Simulation summary

Crystal & Space group & System & Functional & Remark & Bulk resistivity at room temperature [μΩ-cm] \\
\hline
Lu3GaN & Pm-3m & - & DFT (PBEsol) & - & 23 \\
NbRuMo$_4$ & No. 65 & - & DFT (PBEsol) & - & 22 \\
TaPd$_3$ & No. 194 & - & DFT (PBEsol) & - & 23 \\
WMoRu$_3$Ag$_3$ & No. 38 & using the WMoRu$_3$Ir$_3$ cell parameters & r2SCAN meta-GGA & - & 35 \\
LaNi2Ga & R-3m & - & DFT (PBEsol) & - & 22 \\
HfTaNi$_6$ & No. 187 & - & r2SCAN meta-GGA & - & 24 \\
Ir$_2$RhZn & No. 119 & - & DFT (PBEsol) & - & 10 \\
SrInAlGe2 & P3m1 & - & DFT (PBEsol) & doubtful & 57 \\